First-principles data

Within DFT-HSE06, Tc at the Mg position (Tc_{Mg}) in MgO (charge +2, spin 3/2, about Oh symmetry, nucleus: Tc with 6 O at 2.02 Å, part of the defect and with the most spin) is found to have a local spin population from Voronoi analysis of 2.376 electrons, a Ns↑ − Ns↓ in the atom's PAW sphere of 0.010 electrons, a p-projected spin magnetization within the atom's PAW sphere of 0.007 electrons, a d-orbital spin population in the atom's PAW sphere of 2.265 electrons and a f-orbital spin population in the atom's PAW sphere of 0.002 electrons.
Within r²SCAN with half a core hole, an O atom (neighbours Ga at 1.87 Å (which has 4 O), Zn at 1.98 Å (4 O), Zn at 2.00 Å (4 O), Zn at 2.09 Å (4 O)) in amorphous Ga-Zn oxide (Ga:Zn = 1:2) (defect-free, quenched sample 2, 1 eV broadening, energy scale calibrated to ZnO's measured peak) (remark: such values missed their lab check; a learned potential made the glass) is found to have a leading-edge position of the O K-edge XAS at σ_abs = 0.25 Mb of 532.59 eV, a spectral centroid Ec of the oxygen K-edge absorption in the range 528 to 548 eV of 538.95 eV and a position of the only O K-edge absorption peak of 537.3 eV.